First-principles data

Q: What does GGA-PBEsol give for the (010) surface of In4AlP2As3 [Cm] (8.4 Å film)?
A: The electron affinity is 3.99 eV.